Computed values

AlNb (P4/mmm) (on the lattice of AlMn) was studied in DFT (r2SCAN), where its density of states within about 0.2 eV of the Fermi level equals 0.503 states/eV per atom. zirconium mononitride (P6₃/mmc) was studied in PW91, where its density of states within about 0.2 eV of the Fermi level equals 0.275 states/eV per atom. Within DFT-PBE, MnFePt2 (I-4m2) is found to have a density of states within about 0.2 eV of the Fermi level of 0.647 states/eV per atom, a mean Fermi velocity of 3.430 10⁵ m/s, a spin polarisation near the Fermi level of 52.49 % and a largest spin moment on one atom of 3.592 μB. Within DFT (LDA), C₂TaV (P6̄m2) is found to have a density of states within about 0.2 eV of the Fermi level of 0.437 states/eV per atom.